DFT results

LaIn2BiTe2S2 [P2/m]; DFT (PBEsol) (remark: doubtful: the cell and its end members may not have kept one structure); LaIn2BiTe4–LaIn2BiS4 mixing energy (P2/m endmembers as reference) 30.36 meV/atom